Computed values

GaAs (space group F-43m) doped with N to 1.4×10²¹ cm⁻³ (6.25% substitution of As), periodic dopants in the neutral charge state, lattice vectors of the r2SCAN-relaxed undoped host, spin-orbit effects omitted by r2SCAN (remark: not checked against measurements) => energy of the conduction valley at L relative to the band edge (undoped host) 0.411 eV
GaAs (F-43m) with Bi on 3.12% of the As sites (6.9×10²⁰ cm⁻³), periodic array of neutral dopants, at the undoped r2SCAN lattice, no spin-orbit coupling by LAK on r2SCAN geometries (remark: not checked against measurements) => energy of the conduction valley at L relative to the band edge (undoped host) 0.269 eV, change on doping in the energy of the conduction valley at L relative to the band edge 0.007 eV
SiGe (F-43m) with C on 3.7% of the Ge sites (8.7×10²⁰ cm⁻³), ordered alloy, periodic array of neutral dopants, at the undoped r2SCAN lattice, no spin-orbit coupling by HSE06 on r2SCAN geometries (remark: not checked against measurements) => energy of the conduction valley at L relative to the band edge (undoped host) 0.430 eV, change on doping in the energy of the conduction valley at L relative to the band edge -0.099 eV
SiGe (space group F-43m) doped with Sb to 1.5×10²¹ cm⁻³ (6.25% substitution of Ge), ordered alloy, neutral dopants in a periodic supercell, undoped r2SCAN lattice parameters, without SOC by HSE06 on r2SCAN geometries (remark: not checked against measurements) => energy of the conduction valley at L relative to the band edge (undoped host) 0.426 eV, change on doping in the energy of the conduction valley at L relative to the band edge 0.046 eV
SiGe (F-43m) at a substitutional P doping level of 3.7×10²⁰ cm⁻³ (Ge-site dopant fraction x = 1.56%), ordered alloy, neutral dopants in a periodic supercell, undoped r2SCAN lattice parameters, without SOC by HSE06 on r2SCAN geometries (remark: not checked against measurements) => energy of the conduction valley at L relative to the band edge (undoped host) 0.427 eV, change on doping in the energy of the conduction valley at L relative to the band edge -0.025 eV
SiGe (F-43m) at a substitutional Sn doping level of 2.2×10²⁰ cm⁻³ (Ge-site dopant fraction x = 0.926%), ordered alloy, neutral dopants in a periodic supercell, undoped r2SCAN lattice parameters, without SOC by LAK on r2SCAN geometries (remark: not checked against measurements) => energy of the conduction valley at L relative to the band edge (undoped host) 0.451 eV, change on doping in the energy of the conduction valley at L relative to the band edge -0.002 eV
GaAs (F-43m) at a substitutional Si doping level of 8.1×10²⁰ cm⁻³ (As-site dopant fraction x = 3.7%), periodic dopants in the neutral charge state, lattice vectors of the r2SCAN-relaxed undoped host, spin-orbit effects omitted by LAK on r2SCAN geometries (remark: not checked against measurements) => energy of the conduction valley at L relative to the band edge (undoped host) 0.272 eV, change on doping in the energy of the conduction valley at L relative to the band edge -0.016 eV
GaAs (space group F-43m) doped with Al to 1.4×10²¹ cm⁻³ (6.25% substitution of Ga), periodic dopants in the neutral charge state, lattice vectors of the r2SCAN-relaxed undoped host, spin-orbit effects omitted by r2SCAN (remark: not checked against measurements) => energy of the conduction valley at L relative to the band edge (undoped host) 0.411 eV, change on doping in the energy of the conduction valley at L relative to the band edge -0.033 eV
GaAs (space group F-43m) doped with S to 1.4×10²¹ cm⁻³ (6.25% substitution of As), periodic dopants in the neutral charge state, lattice vectors of the r2SCAN-relaxed undoped host, spin-orbit effects omitted by HSE06 on r2SCAN geometries (remark: not checked against measurements) => energy of the conduction valley at L relative to the band edge (undoped host) 0.414 eV, change on doping in the energy of the conduction valley at L relative to the band edge 0.148 eV
GaAs (F-43m) with Te on 6.25% of the As sites (1.4×10²¹ cm⁻³), periodic array of neutral dopants, at the undoped r2SCAN lattice, no spin-orbit coupling by TASK on r2SCAN geometries (remark: not checked against measurements) => energy of the conduction valley at L relative to the band edge (undoped host) 0.340 eV, change on doping in the energy of the conduction valley at L relative to the band edge -0.035 eV
SiGe (F-43m) at a substitutional B doping level of 8.7×10²⁰ cm⁻³ (Si-site dopant fraction x = 3.7%), ordered alloy, neutral dopants in a periodic supercell, undoped r2SCAN lattice parameters, without SOC by TASK on r2SCAN geometries (remark: not checked against measurements) => energy of the conduction valley at L relative to the band edge (undoped host) 0.541 eV, change on doping in the energy of the conduction valley at L relative to the band edge -0.046 eV
GaAs (space group F-43m) doped with Si to 1.4×10²¹ cm⁻³ (6.25% substitution of As), periodic dopants in the neutral charge state, lattice vectors of the r2SCAN-relaxed undoped host, spin-orbit effects omitted by LAK on r2SCAN geometries (remark: not checked against measurements) => energy of the conduction valley at L relative to the band edge (undoped host) 0.276 eV, change on doping in the energy of the conduction valley at L relative to the band edge -0.064 eV
GaAs (F-43m) at a substitutional Zn doping level of 6.9×10²⁰ cm⁻³ (Ga-site dopant fraction x = 3.12%), periodic dopants in the neutral charge state, lattice vectors of the r2SCAN-relaxed undoped host, spin-orbit effects omitted by TASK on r2SCAN geometries (remark: not checked against measurements) => energy of the conduction valley at L relative to the band edge (undoped host) 0.337 eV, change on doping in the energy of the conduction valley at L relative to the band edge 0.004 eV
SiGe (F-43m) at a substitutional P doping level of 7.3×10²⁰ cm⁻³ (Ge-site dopant fraction x = 3.12%), ordered alloy, neutral dopants in a periodic supercell, undoped r2SCAN lattice parameters, without SOC by TASK on r2SCAN geometries (remark: not checked against measurements) => energy of the conduction valley at L relative to the band edge (undoped host) 0.541 eV, change on doping in the energy of the conduction valley at L relative to the band edge 0.010 eV
SiGe (space group F-43m) doped with B to 1.5×10²¹ cm⁻³ (6.25% substitution of Ge), ordered alloy, neutral dopants in a periodic supercell, undoped r2SCAN lattice parameters, without SOC by TASK on r2SCAN geometries (remark: not checked against measurements) => energy of the conduction valley at L relative to the band edge (undoped host) 0.541 eV, change on doping in the energy of the conduction valley at L relative to the band edge -0.010 eV
GaAs (F-43m) at a substitutional Zn doping level of 8.1×10²⁰ cm⁻³ (Ga-site dopant fraction x = 3.7%), periodic dopants in the neutral charge state, lattice vectors of the r2SCAN-relaxed undoped host, spin-orbit effects omitted by LAK on r2SCAN geometries (remark: not checked against measurements) => energy of the conduction valley at L relative to the band edge (undoped host) 0.272 eV, change on doping in the energy of the conduction valley at L relative to the band edge 0.008 eV
GaAs (F-43m) with O on 3.7% of the As sites (8.1×10²⁰ cm⁻³), periodic array of neutral dopants, at the undoped r2SCAN lattice, no spin-orbit coupling by LAK on r2SCAN geometries (remark: not checked against measurements) => energy of the conduction valley at L relative to the band edge (undoped host) 0.272 eV
SiGe (F-43m) at a substitutional Sb doping level of 7.3×10²⁰ cm⁻³ (Ge-site dopant fraction x = 3.12%), ordered alloy, neutral dopants in a periodic supercell, undoped r2SCAN lattice parameters, without SOC by TASK on r2SCAN geometries (remark: not checked against measurements) => energy of the conduction valley at L relative to the band edge (undoped host) 0.541 eV, change on doping in the energy of the conduction valley at L relative to the band edge 0.025 eV
SiGe (F-43m) at a substitutional P doping level of 2.2×10²⁰ cm⁻³ (Si-site dopant fraction x = 0.926%), ordered alloy, neutral dopants in a periodic supercell, undoped r2SCAN lattice parameters, without SOC by LAK on r2SCAN geometries (remark: not checked against measurements) => energy of the conduction valley at L relative to the band edge (undoped host) 0.451 eV
SiGe (F-43m) at a substitutional In doping level of 8.7×10²⁰ cm⁻³ (Ge-site dopant fraction x = 3.7%), ordered alloy, neutral dopants in a periodic supercell, undoped r2SCAN lattice parameters, without SOC by LAK on r2SCAN geometries (remark: not checked against measurements) => energy of the conduction valley at L relative to the band edge (undoped host) 0.451 eV, change on doping in the energy of the conduction valley at L relative to the band edge 0.001 eV
SiGe (F-43m) at a substitutional B doping level of 8.7×10²⁰ cm⁻³ (Ge-site dopant fraction x = 3.7%), ordered alloy, neutral dopants in a periodic supercell, undoped r2SCAN lattice parameters, without SOC by TASK on r2SCAN geometries (remark: not checked against measurements) => energy of the conduction valley at L relative to the band edge (undoped host) 0.541 eV, change on doping in the energy of the conduction valley at L relative to the band edge -0.022 eV
GaAs (F-43m) at a substitutional O doping level of 3.4×10²⁰ cm⁻³ (As-site dopant fraction x = 1.56%), periodic dopants in the neutral charge state, lattice vectors of the r2SCAN-relaxed undoped host, spin-orbit effects omitted by LAK on r2SCAN geometries (remark: not checked against measurements) => energy of the conduction valley at L relative to the band edge (undoped host) 0.271 eV
SiGe (space group F-43m) doped with Ga to 1.5×10²¹ cm⁻³ (6.25% substitution of Ge), ordered alloy, neutral dopants in a periodic supercell, undoped r2SCAN lattice parameters, without SOC by HSE06 on r2SCAN geometries (remark: not checked against measurements) => energy of the conduction valley at L relative to the band edge (undoped host) 0.426 eV, change on doping in the energy of the conduction valley at L relative to the band edge 0.033 eV